DFT results

With DFT (r2SCAN), we obtain for Co3Ga2Ge2 in Immm a Ga-site Vzz of 7.50 ×10²¹ V/m², an electric field gradient asymmetry η at the gallium nucleus of 0.21, a Ga quadrupolar coupling constant CQ (absolute value) of 31.0 MHz, a Ga NQR frequency ν_NQR (highest line) of 15.6 MHz, a Ge-site Vzz of -9.08 ×10²¹ V/m² and an electric field gradient asymmetry η at the germanium nucleus of 0.89.